crystal, symmetry, method, density [g/cm³], mean distance to the nearest neighbour [Å], lattice constant a [Å], lattice constant b [Å], lattice constant c [Å], mean distance from Te to its 4 nearest neighbours [Å]
Cu3TaTe2Se2, No. 35, PBEsol, 6.898, 2.470, 8.022, 8.240, 5.716, 2.595